{"formula": "the reaction cyclo[C(CHCH)CHCHCHCHCH]* → cyclo[C(CHC)CHCHCHCHCH]* + H* on Mo(111)", "xc": "rev-vdW-DF2", "remark": "not checked against measurements", "ΔrE for separately adsorbed species [eV]": -0.57}
{"formula": "RuO(CH₂CHCHCH₂)(a) → RuO(a) + CH₂CHCHCH₂(a) on the ruthenium (101̄5) surface", "xc": "rev-vdW-DF2", "remark": "this method puts whole depositions too far uphill; a bond is so stretched that an adsorbate may be little more than its pieces", "ΔrE for separately adsorbed species [eV]": -0.62}